Calculated properties

formula	symmetry	method	result
Ga2Ti2Hf	P4/mbm	r2SCAN meta-GGA	average Bader charge of Hf 0.65 e; average Bader charge of Ti 1.05 e; average Bader charge of Ga -1.38 e
Li3SnSiO7B	P21/m	r2SCAN meta-GGA	average Bader charge of Li 0.91 e; average Bader charge of Sn 2.62 e; average Bader charge of Si 3.32 e; average Bader charge of B 2.40 e; average Bader charge of O -1.58 e
BiPtY4	P21/m	r2SCAN meta-GGA	average Bader charge of Y 1.25 e; average Bader charge of Pt -3.04 e; average Bader charge of Bi -1.97 e
TlK4I5	I4/mmm	r2SCAN+rVV10	average Bader charge of K 0.83 e; average Bader charge of Tl 0.59 e; average Bader charge of I -0.78 e
BiAl2Y6	Immm	r2SCAN meta-GGA	average Bader charge of Y 1.04 e; average Bader charge of Al -2.11 e; average Bader charge of Bi -2.04 e
nickel(III) sulfate (Ni2(SO4)3)	R-3	r2SCAN+U	average Bader charge of Ni 1.56 e; average Bader charge of S 4.11 e; average Bader charge of O -1.29 e
GaInCa	C2/m	r2SCAN meta-GGA	average Bader charge of Ca 1.34 e; average Bader charge of In -0.51 e; average Bader charge of Ga -0.83 e
protoenstatite (magnesium metasilicate)	-	r2SCAN meta-GGA	average Bader charge of Mg 1.77 e; average Bader charge of Si 3.33 e; average Bader charge of O -1.70 e
Ni2Zn3Ge	Fd-3m	r2SCAN meta-GGA	average Bader charge of Ni -0.35 e; average Bader charge of Zn 0.25 e; average Bader charge of Ge -0.03 e
SrCoIrP2	I-4m2	r2SCAN meta-GGA	average Bader charge of Sr 1.41 e; average Bader charge of Co 0.23 e; average Bader charge of Ir -0.56 e; average Bader charge of P -0.54 e
Ga3In4CuBa2	P-4m2	r2SCAN meta-GGA	average Bader charge of Ba 1.23 e; average Bader charge of Cu -0.40 e; average Bader charge of In -0.18 e; average Bader charge of Ga -0.45 e
C6H16Cl2P2Sn	P-1	r2SCAN+rVV10	average Bader charge of Sn 0.99 e; average Bader charge of C -0.68 e; average Bader charge of P 1.73 e; average Bader charge of H 0.07 e; average Bader charge of Cl -0.74 e
erbium titanate (Er2Ti2O7)	Fd-3m	r2SCAN meta-GGA	average Bader charge of Er 2.24 e; average Bader charge of Ti 2.39 e; average Bader charge of O -1.32 e
In7Te10	R32	r2SCAN+rVV10	average Bader charge of In 0.77 e; average Bader charge of Te -0.54 e
Ag3Cu2Pd4	C2/m	r2SCAN meta-GGA	average Bader charge of Pd -0.19 e; average Bader charge of Cu 0.26 e; average Bader charge of Ag 0.08 e
Zn4CoY	Pmma	r2SCAN meta-GGA	average Bader charge of Y 1.60 e; average Bader charge of Co -0.64 e; average Bader charge of Zn -0.24 e
AlZr2As	Amm2	r2SCAN meta-GGA	average Bader charge of Zr 1.12 e; average Bader charge of Al -0.17 e; average Bader charge of As -2.08 e
In2AgCsCl8	R-3	r2SCAN+rVV10	average Bader charge of Cs 0.89 e; average Bader charge of Ag 0.65 e; average Bader charge of In 1.66 e; average Bader charge of Cl -0.61 e
Ac2GeI2	P-3m1	r2SCAN+rVV10	average Bader charge of Ac 1.80 e; average Bader charge of Ge -2.13 e; average Bader charge of I -0.74 e
InCuPtPd	Pmmm	r2SCAN meta-GGA	average Bader charge of Pd -0.35 e; average Bader charge of Pt -0.76 e; average Bader charge of Cu 0.23 e; average Bader charge of In 0.88 e
Ba3Sr6Ag	P21/m	r2SCAN meta-GGA	average Bader charge of Ba 0.06 e; average Bader charge of Sr 0.32 e; average Bader charge of Ag -2.00 e
Zn6Ir11B6	Pmmm	r2SCAN meta-GGA	average Bader charge of Ir -0.48 e; average Bader charge of Zn 0.69 e; average Bader charge of B 0.20 e
Ga2MnMgO6	R3	r2SCAN+U	average Bader charge of Mg 1.76 e; average Bader charge of Mn 2.03 e; average Bader charge of Ga 2.00 e; average Bader charge of O -1.30 e
Sn2AgLa	Cmcm	r2SCAN meta-GGA	average Bader charge of La 1.46 e; average Bader charge of Ag -0.38 e; average Bader charge of Sn -0.54 e
Sr11Sb10	I4/mmm	r2SCAN+rVV10	average Bader charge of Sr 1.38 e; average Bader charge of Sb -1.51 e
FeVGe	C2/m	r2SCAN meta-GGA	average Bader charge of V 0.86 e; average Bader charge of Fe -0.11 e; average Bader charge of Ge -0.76 e
TlLiRbCl3	P21/m	r2SCAN+rVV10	average Bader charge of Rb 0.86 e; average Bader charge of Li 0.90 e; average Bader charge of Tl 0.72 e; average Bader charge of Cl -0.82 e
RhZn2Ge2	C2/m	r2SCAN meta-GGA	average Bader charge of Rh -0.75 e; average Bader charge of Zn 0.39 e; average Bader charge of Ge -0.01 e
Rb3AcBr6	P21/c	r2SCAN+rVV10	average Bader charge of Rb 0.85 e; average Bader charge of Ac 2.17 e; average Bader charge of Br -0.79 e
CeSr2NaS4	P2/m	r2SCAN+rVV10	average Bader charge of Na 0.86 e; average Bader charge of Sr 1.51 e; average Bader charge of Ce 1.88 e; average Bader charge of S -1.44 e
WTaO6	Fm-3m	r2SCAN meta-GGA	average Bader charge of Ta 3.11 e; average Bader charge of W 3.26 e; average Bader charge of O -1.06 e
PdNiCuSe4	Imma	r2SCAN meta-GGA	average Bader charge of Cu 0.46 e; average Bader charge of Ni 0.61 e; average Bader charge of Pd 0.33 e; average Bader charge of Se -0.35 e